Simulation summary

* trigonal copper thiogallate (CuGaS₂) (P3m1, trigonal), biaxially strained by +2% in the (0001) plane, cell otherwise fixed: DFT-PBE density of states within about 0.2 eV of the Fermi level 0.143 states/eV per atom
* tetragonal BiHgO₂ (P4mm, tetragonal): DFT (r2SCAN) density of states within about 0.2 eV of the Fermi level 0.988 states/eV per atom, mean Fermi velocity 1.653 10⁵ m/s
* TaWSTe₃, nanosheet: DFT-PBEsol density of states within about 0.2 eV of the Fermi level 0.441 states/eV per atom, mean in-plane Young's modulus of the sheet 87.27 N/m
* IrPdGeSi (Pm): rev-vdW-DF2 density of states within about 0.2 eV of the Fermi level 0.191 states/eV per atom
* tetragonal PbNbBa₂O₆ (P4/mmm, tetragonal), P = 2.5 GPa: DFT-PBEsol density of states within about 0.2 eV of the Fermi level 0.083 states/eV per atom
* tetragonal Mn₃S₂Se (I4̄m2, tetragonal), biaxially strained by -3.6% in the (001) plane: DFT (LDA) (remark: not the ground state) density of states within about 0.2 eV of the Fermi level 0.261 states/eV per atom, spin polarisation near the Fermi level -29.50 %, largest spin moment on one atom 4.778 μB
* trigonal In₂Li₃ (P3̄m1, trigonal): DFT-PBE (remark: doubtful) density of states within about 0.2 eV of the Fermi level 0.319 states/eV per atom
* tetragonal NiLaSi (I4₁md, tetragonal), biaxially strained by -3% in the (001) plane: r2SCAN+rVV10 density of states within about 0.2 eV of the Fermi level 0.687 states/eV per atom
* Hf2ZrTiN4 (Cmmm): DFT (LDA) density of states within about 0.2 eV of the Fermi level 0.351 states/eV per atom
* rhombohedral Al₃B₂As₃Sb₂ (R3m, rhombohedral), P = 4 GPa: DFT (r2SCAN) density of states within about 0.2 eV of the Fermi level 0.052 states/eV per atom
* SnWS2Se2 (P3m1): rev-vdW-DF2 density of states within about 0.2 eV of the Fermi level 0.303 states/eV per atom
* rhombohedral GaAuSeTe (R3m, rhombohedral): BLYP density of states within about 0.2 eV of the Fermi level 0.246 states/eV per atom, mean Fermi velocity 2.914 10⁵ m/s